First-principles data

Within PBEsol+DMFT, Zr2Co2Sn (Cmmm, orthorhombic) is found to have a computed band gap Eg of 0.00 eV.